Calculated properties

* InGaZnO4 in a low-density amorphous state at 4.75 g/cm³, In atom (bonded to 6 O; 2.72 Å from the defect) at interstitial H (charge +1; as a hydroxyl; nearest metals Ga at 2.3 Å, Ga at 2.6 Å, In at 2.7 Å, Ga at 2.9 Å and Ga at 3.1 Å): LAK on r²SCAN geometries (remark: such values missed their lab check, which had only other elements; a learned potential made the glass; includes a lasting rearrangement of the glass) QCC C_Q for In-115 -64 MHz
* non-crystalline In2O3, In atom (bonded to 5 O; 2.70 Å from the defect) at an O vacancy holding two H (charge +2; as one H on metal and a hydroxyl; the missing O was bonded to 4 In; nearest metals In at 2.1 Å, In at 2.5 Å, In at 2.8 Å, In at 2.9 Å and In at 3.5 Å): LAK on r²SCAN geometries (remark: such values missed their lab check, which had only other elements; a learned potential made the glass) QCC C_Q for In-115 -234 MHz
* non-crystalline In-Zn oxide of metal composition In:Zn = 5:1, In atom (bonded to 6 O at 2.17 to 2.29 Å), defect-free, quenched sample 2: DFT (r2SCAN) (remark: such values missed their lab check, which had only other elements; a learned potential made the glass) QCC C_Q for In-115 -138 MHz, asymmetry ηQ of the quadrupole coupling tensor 0.78
* In-Ga-Zn oxide (amorphous, 10:1:1 metal atomic ratio), In atom (bonded to 5 O; 3.73 Å from the defect) at an O vacancy holding one H (charge -1; as H on metal; the missing O was bonded to 4 In; nearest metals In at 1.7 Å, In at 1.9 Å, In at 2.2 Å, In at 3.1 Å and In at 3.7 Å): DFT (r2SCAN) (remark: such values missed their lab check, which had only other elements; a learned potential made the glass; it may ionize in a larger cell; metals trap two of the electrons, and in HSE06 such forms are almost never as stable as charge +1) QCC C_Q for In-115 -98 MHz, asymmetry ηQ of the quadrupole coupling tensor 0.61